formula  space group  case  functional  result
ordered Zn0.4Cd0.2Hg0.4Se0.4Te0.6  P1  P1 ordered phase, 59% dissimilar pairs  PET-OMAD-S (machine-learned potential)  transverse wave speed cT in a polycrystalline solid 1.581 km/s; elastic-constant Debye temperature TD 171.4 K
TiVN2  R-3m  uniaxial strain ∥ [11-20]: +2.4%  WC  DOS within ~0.2 eV of EF 0.558 states/eV per atom; average band velocity magnitude at EF 4.497 10⁵ m/s